Computed values

When the etch step (*Ge)3Ge(OH) + H2O(g) + NH3(g) → (*Ge)2Ge(OH)2 + *GeH + NH3(g) (H2O breaking the Ge-Ge back bond, with NH3 as the proton's relay) on Ge(111) surface with each topmost Ge atom bonded to one H atom (1.25 nm² supercell) is calculated with r2SCAN+rVV10, the Ge-O distance at the transition state (a bond that the reaction forms) is 1.85 Å, the N-H distance at the transition state (a bond that the reaction forms) is 1.02 Å, the Ge-H distance at the transition state (a bond that the reaction forms) is 1.75 Å, the oxygen–hydrogen separation in the transition state for the bond that breaks is 2.11 Å, the nitrogen–hydrogen separation in the transition state for the bond that breaks is 1.58 Å and the scissile Ge–Ge bond length in the transition-state geometry is 3.07 Å.